First-principles data

formula	case	functional	remark	result
gaseous VBr4	name: vanadium tetrabromide	binary-encounter-Bethe (BEB) theory on G0W0 levels//ωB97X-D3(BJ)	not checked against measurements	electron-impact ionisation rate coefficient for Maxwellian electrons at kT = 2 eV 5.9e-16 m³/s; electron-impact ionisation rate coefficient for Maxwellian electrons at kT = 3 eV 5.1e-15 m³/s; electron-impact ionisation rate coefficient for Maxwellian electrons at kT = 5 eV 3.3e-14 m³/s; electron-impact ionisation rate coefficient for Maxwellian electrons at kT = 10 eV 1.6e-13 m³/s
β-Si3N4(0001) with 6.0 F and 6.0 NH per nm²	ligand transfer F* + SiCl(CH3)3 → Cl* + SiF(CH3)3, which hands Cl to a top Si atom (originally bonded to 3 N and 1 F), 1.50 nm² cell	rev-vdW-DF2//r2SCAN+rVV10	not checked against measurements	pre-reaction adsorption energy, negative for a bound state -0.39 eV; reaction energy at infinite separation of both reactants and products 0.23 eV; ΔE_rxn (separated reactants → adsorbed products, before desorption) -0.26 eV; E_des(product) 0.49 eV
adsorbate-free Al (111) facet	C atom (in CO; bonded to O, and to Al of the surface) of the adsorbed product of the step CoCp(CO)2 → Co(C5H5)(CO)* + CO*, coverage 0.91 per nm²	RPBE ΔSCF on r2SCAN+rVV10 geometries	its lab check passed, but had no case like this; the product may have lower forms	BE(C 1s) relative to the Fermi edge with single-line experimental calibration 285.53 eV
Ir(C2H4)2Cp adsorbed on Ir(211) precovered with 7.7 O per nm²	1.82 nm² cell	RPBE//rev-vdW-DF2	the same calculation in rev-vdW-DF2 missed its lab check on clean surfaces; it binds differently on the clean surface	weakening of adsorption relative to the clean surface (positive if weaker) 2.12 eV